First-principles data

According to GGA-PBEsol, the neutral Te vacancy (V_Te) (site 1 of 3) in a sheet of Mo₂SeTe₃ (calculated in a cell of 36 atoms) has a DOS within ~0.4 eV of E_F of 0.353 states/eV per atom. At the HSE level, In2GeS5 (P1) shows a calculated VBM–CBM gap of 2.75 eV. At the HSE level, a film, in (001) orientation, of BaMg₂Au (approximately 13 Å thick, indexed in the ordered unit cell, with Cd on the outermost Mg sites) shows a calculated VBM–CBM gap of 0.00 eV. According to r²SCAN, the (100) surface of KMnSb (P4/nmm) (4.5 Å film) (remark: not the ground state) has a net magnetization of 1.45 μB/atom. According to EAM (force field), Ag₄Au₂Cu (#71) has an incompressibility of 130 GPa. At the r²SCAN level, neutral antisite Fe on the Co sublattice (Fe_Co) (next to 4 B, 3 Co, 5 Fe and 3 Ni) in Fe₃Co₄NiB₄ (#35) (calculated in a cell of 36 atoms) shows a DOS within ~0.4 eV of E_F of 0.546 states/eV per atom, a DOS spin polarization near E_F of -54.15 %, a total magnetic moment per cell of 39.32 μ_B and a largest on-site spin moment of 2.626 μ_B. At the r²SCAN level, the neutral Mg vacancy (V_Mg) in BaMgZn₂Al₂ (#164) (calculated in a cell of 24 atoms) shows a DOS within ~0.4 eV of E_F of 0.429 states/eV per atom. According to SevenNet-l3i5 (machine-learned potential), PtCu₄Ga(101̄0) (#164) (slab thickness = 10.8 Å) has a surface energy γ of 1.25 J/m². At the GGA-PBEsol level, a Zr dopant on a Ti site (Zr_Ti) in Ti₃Ir₂Sn₃ (#189) (on 1 of 9 sublattice sites) shows a DOS within ~0.4 eV of E_F of 0.714 states/eV per atom. At the HSE12s level, TiMnS₄ (#10) shows a net magnetization of 0.50 μB/atom. According to r2SCAN+SOC, Mg₂Pd₈Zn (#123) has a DOS within ~0.4 eV of E_F of 0.686 states/eV per atom. At the r²SCAN level, a Ca dopant on a Sr site (Ca_Sr) in SrP₄ (#2) (on 1 of 6 sublattice sites) shows an energy of substitution of -0.01 eV. According to r2SCAN+SOC, Ca₂Pd₃AgSb₄ (#115) has a DOS within ~0.4 eV of E_F of 0.374 states/eV per atom. At the MACE-MPA-0 (machine-learned potential) level, NiPd₅Sn₈ (#1) shows a polycrystalline shear wave velocity of 1.842 km/s and an elastic-constant Debye temperature T_D of 224.2 K. At the HSE level, a film, in (100) orientation, of CuAl₈ (slab thickness ca. 8 Å, Miller indices {110} referred to the underlying cubic lattice) shows a DOS within ~0.2 eV of E_F of 0.262 states/eV per atom. As measured, the (001) surface of Al (Fm-3m) has a work function of 4.41 eV (fcc, (001) face). According to GGA-PBEsol, Al(001) (slab thickness = 12.0 Å) has a workfunction of 4.29 eV. At the HISS level, Hf₄InGaN₂(112̄0) (#187) (slab thickness = 8.0 Å) shows a workfunction of 3.36 eV. At the r²SCAN level, AgGaS₂(010) (#33) (slab thickness = 7.9 Å) shows a surface energy γ of 0.42 J/m². According to BEEF-vdW, neutral antisite Al on the As sublattice (Al_As) (site 2 of 4) in Al₇P₃As₄ (#160) (calculated in a cell of 56 atoms) (remark: doubtful) has a total magnetic moment per cell of 0.222 μ_B and a largest on-site spin moment of 0.021 μ_B. At the HSE level, Ba₂ZnAsSb(100) (#11) (slab thickness = 14.9 Å) shows a calculated smallest direct gap of 1.024 eV. At the HSE level, the neutral Ir vacancy (V_Ir) in Ca₄Ir (#221) (calculated in a cell of 40 atoms) shows a DOS within ~0.4 eV of E_F of 0.551 states/eV per atom. At the r²SCAN level, C15 TaV2 (Fd-3m) shows a DOS within ~0.4 eV of E_F of 1.401 states/eV per atom. When HfS3 (P21/m) is measured, the optical gap is 1.95 eV (ZrSe3 type, diffuse reflectance spectroscopy). According to r2SCAN+rVV10, HfS₃ (#11) has a calculated max. energy gap near E_F of 1.433 eV and a calculated E_LUMO − E_HOMO of 1.433 eV. According to DFT-LDA, Hf₄ZrS₁₀ (#12) (remark: doubtful: it includes the strain energy of another functional's geometry) has a formation energy of -1.78 eV atom⁻¹.